Computed values

When ordered Sc0.625Ga0.375N (space group P4mm) is calculated with HSE06, the density is 5.318 g/cm³, the mean distance to the nearest neighbour is 2.110 Å, the lattice constant a is 4.437 Å, the lattice constant c is 8.662 Å and the mean distance from the Ga site to its 6 nearest neighbours is 2.177 Å. We ran PET-MAD-S 1.6 (machine-learned potential) on Ru2B (space group Pnnm) and found that its volume is 11.7 Å³/atom. When CsK2ScP2O8 (space group P-3m1) (uniaxial strain ∥ [11-20]: -1.2%) is calculated with HSEsol, the computed band gap is 6.32 eV. When Pb2HfO4 (space group P42/mbc) is calculated with r2SCANh, the computed smallest direct gap is 3.410 eV. When GaSeI (space group P21/m) is calculated with DD-RSH-CAM, the computed band gap is 2.34 eV. When Li2MgCdN2 (space group R3m) (on the lattice of Li2MgZnN2) is calculated with r2SCAN, the computed band gap is 1.44 eV. When Mg4GeSe5 (space group I4/m) is calculated with PBEsol, the bulk modulus is 65 GPa. We ran HSE06 on Zr2PdNi3Al2 (space group P3m1) and found that its density of states within about 0.2 eV of the Fermi level is 0.533 states/eV per atom. When In2GaBSb2As2 (space group Pmm2) is calculated with r2SCAN, the density is 5.646 g/cm³, the mean distance to the nearest neighbour is 2.425 Å, the lattice constant a is 4.112 Å, the lattice constant b is 8.339 Å, the lattice constant c is 6.034 Å and the mean distance from the As site to its first shell of neighbours is 2.478 Å. When Hf3Rh6Zn2Ga (space group Immm) (at 5 GPa) is calculated with r2SCAN, the lattice constant a is 4.364 Å, the lattice constant b is 6.224 Å, the lattice constant c is 13.08 Å, the density is 12.65 g/cm³, the mean distance to the nearest neighbour is 2.672 Å and the shortest distance from Zn to its first shell of neighbours is 2.683 Å. When RhCu2Sn (space group C2/m) is calculated with optPBE-vdW, the volume is 14.9 Å³/atom. When Ag2B2TeSe3 (space group C2) is calculated with SevenNet-l3i5 (machine-learned potential), the formation energy is -0.01 eV/atom. We ran HSE06 on Ag2Hg2P2Se5S3 (space group P1) (remark: doubtful: it includes the strain energy of another functional's geometry) and found that its energy of mixing from AgHgPS4 and AgHgPSe4 in the Pc structure is 3.201 meV/atom. When Cd4BeTe5 (space group Imm2) is calculated with PBEsol, the hole mass (harmonic mean over directions) is 0.201 m_e, the shear modulus (Hill average) is 16.88 GPa, the Young's modulus (Hill average) is 44.86 GPa, the Poisson's ratio (Hill average) is 0.329 and the longitudinal speed of sound in a polycrystal is 3.375 km/s. When K2TeCl4I2 (space group I4/mmm) (at 4.5 GPa) is calculated with PBEsol, the computed band gap is 1.12 eV. When WMn2Ga (space group Fm-3m) is calculated with r2SCAN (remark: without LO-TO splitting), the highest zone-center phonon frequency is 224 cm-1. We ran BEEF-vdW on Cu3SbTe4 (space group I-42m) and found that its formation energy is -0.06 eV/atom. We ran PBEsol on InScAl3N5 (space group R3m) (uniaxial strain ∥ [0001]: +1.2%) and found that its energy relative to the unstrained cell is 1.713 meV/atom and its uniaxial stress, positive in tension is 3.772 GPa. We ran PBEsol on HfCuNi3Zn (space group R3m) and found that its computed band gap is 0.00 eV. We ran r2SCAN on B2Al2P3Sb (space group R3m) and found that its formation energy is -0.08 eV/atom. We ran r2SCAN+D3(BJ) on Zr2TiS3H3Br3 (space group Cm) and found that its volume is 17.2 Å³/atom. We ran PBEsol on Ta4NbWC3 (space group P3m1) and found that its lowest optical phonon at the zone centre (negative if imaginary) is 59.75 cm⁻¹, its resistivity from phonons at 300 K (in the basal plane) is 18.45 μΩ cm, its resistivity from phonons at 300 K (along c) is 14.25 μΩ cm, its electron-phonon coupling constant λ is 0.238 and its electrons' mean free path at 300 K is 12.80 nm. We ran MACE-MPA-0 (machine-learned potential) on BaMgZnGa2 (space group I-4m2) (+2% [110] uniaxial strain, lateral dimensions fixed) (remark: without LO-TO splitting) and found that its highest zone-center phonon frequency is 202 cm-1. When SrLiSi (space group P63/mmc) is calculated with r2SCAN (remark: doubtful), the density of states within about 0.2 eV of the Fermi level is 1.091 states/eV per atom. We ran HSE06 on AgAlSnSe4 (space group I-4) and found that its computed smallest direct gap is 2.102 eV. We ran PET-OMat-S (machine-learned potential) on ScGaAl2N4 (space group Pmm2) ((001) biaxial strain, ε = +4.5%) and found that its energy relative to the unstrained cell is 27.25 meV/atom and its mean in-plane stress, positive in tension is 7.602 GPa. We ran r2SCAN on CdGaAlSSe3 (space group P1) ((001) biaxial strain, ε∥ = +2%, ε⊥ = 0) and found that its energy relative to the unstrained cell is 5.007 meV/atom and its mean in-plane stress, positive in tension is 1.525 GPa. We ran vdW-DF2 on Rb4KAgTe2H2 (space group I4/mmm) and found that its volume is 33.7 Å³/atom. When Au2In2BiSb (space group P-4m2) ((001) biaxial strain, ε = +3%) is calculated with HSE06, the computed band gap is 0.00 eV. We ran PBEsol+D3 on In4AuSb5 (space group Imm2) (at the lattice parameters of In4GaSb5) and found that its density of states within about 0.2 eV of the Fermi level is 0.493 states/eV per atom. When PdAg7 (space group Fm-3m) is calculated with MS-PBEl, the formation energy is -0.03 eV/atom. We ran MACE-MPA-0 (machine-learned potential) on Ta5Pd2 (space group I4/mmm) ((001) biaxial strain, ε∥ = +2.4%, ε⊥ = 0) (remark: without LO-TO splitting) and found that its highest zone-center phonon frequency is 141 cm-1.